Calculated properties

Crystal  Symmetry  System  Functional  Remark  Result
the reaction Ta(NH)I4* + H* → Ta(NH)I3* + HI* on N-terminated ε-TaN(10-11)  -  -  rev-vdW-DF2  this method puts whole depositions too far uphill; a pose with a barely broken bond is lower  reaction energy with each species adsorbed separately 2.19 eV
reaction Al(C2H5)(Cp)* → Al(C2H5)* + (Cp)* on Al/Ru-terminated RuAl(110)  -  -  harmonic transition-state theory on RPBE//rev-vdW-DF2  an adsorbate's ring lies on the surface, and has nearly left its metal  log10 of the rate constant of the forward reaction in s⁻¹ at 200 °C 12.4; log10 of the rate constant of the forward reaction in s⁻¹ at 300 °C 12.5; log10 of the rate constant of the forward reaction in s⁻¹ at 400 °C 12.7
ZrC  Fm-3m  dissolved Ni, rich limits set by the pure elements or spontaneous vacancies, ignoring other compounds  optB86b-vdW on r2SCAN geometries  the same calculation in r2SCAN missed its lab check; this route is in doubt  equilibrium Ea for Zr-vacancy-assisted diffusion from the ground-state site, Zr-rich 12.97 eV; activation energy for Zr-vacancy-mediated diffusion at equilibrium under C-rich conditions, referenced to the most stable site 9.41 eV
O-deficient orthorhombic Pca2_1 Hf0.5Zr0.5O2 with uncompensated vacancies on 1.56% of the O sites  -  lattice-matched to the polar phase's (111) plane under +2% biaxial strain, own minimum-energy orientation, cation disorder from a single Hf16Zr16O63 SQS  HSE06 on r2SCAN+rVV10 geometries  not checked against measurements  theoretical Eg (counting any defect levels) 2.44 eV
gaseous Y(iPr-fmd)3⁺  -  doublet, cation of: tris(N,N'-diisopropylformamidinato)yttrium  ωB97X-D3(BJ)  -  shortest central atom–ligand distance d(Y–N) 2.281 Å; longest center-to-ligand Y–N distance 2.517 Å; N-Y-N bond angle (min.) 52 °; maximum N–Y–N valence angle 167 °
Al3Sc  Pm-3m  Si on Al's site at the coherent twin boundary on (111), reflection twin boundary, value at this site minus that at its bulk site  PBEsol on rescaled r2SCAN geometries (VASP)  not checked against measurements  segregation energy at a site with 8 aluminum and 4 scandium neighbours, 0.0 Å from the fault centre -0.111 eV; segregation energy at a site with 8 aluminum and 4 scandium neighbours, 2.3 Å from the fault centre 0.011 eV
gaseous AlMe(PH3)  -  name: methyl(phosphine)aluminium  binary-encounter-Bethe (BEB) theory on G0W0 levels//ωB97X-D3(BJ)  this method missed its lab check  peak electron-impact total ionization cross section (TICS) 13.0 Å²
AuAl2  Fm-3m  -  PBEsol on rescaled r2SCAN geometries  not checked against measurements  bulk Sharvin conductance per unit area in the [110] direction at 300 K 0.717 ×10¹⁵ S/m²
indium zinc oxide (amorphous, 1 In per 2 Zn)  -  Zn atom (bonded to 4 O; to 3 O without the defect; 3.96 Å from the defect) at an O vacancy (charge 0; the missing O was bonded to 1 In and 3 Zn; nearest metals Zn at 1.7 Å, In at 2.4 Å, Zn at 2.4 Å, Zn at 2.7 Å and Zn at 3.0 Å)  HSE06 on r2SCAN geometries  such values missed their lab check; a learned potential made the glass  C_Q(⁶⁷Zn) 19.8 MHz
clean hexagonal La2O3(0001) surface  -  reaction La(CH3COO)3* + 3 H* (on O) → La vacancy holding 3 H + La(CH3COO)3(g) at a top La atom (originally bonded to 6 O), cell area 1.20 nm²  ωB97M-V//r2SCAN+rVV10  not checked against measurements; a state may be metastable  energy required for desorption of the etch product 5.20 eV
gaseous Ga(NHMe)3  -  name: tris(methylamido)gallium  CCSD(T)//ωB97X-D3(BJ)  not checked against measurements  adiabatic ionization potential 7.97 eV
RhAl  Pm-3m  Pd diffusion by exchange with a vacancy, Rh sublattice, paired with V_Rh, rich limits at the elemental references or the onset of spontaneous vacancy formation, other compounds not considered  r²SCAN  this method missed its lab check; an upper bound; diffusion in real samples may be far faster  Ea for diffusion, equilibrium cv, Rh-rich 5.18 eV; Ea for diffusion, equilibrium cv, Al-rich 3.40 eV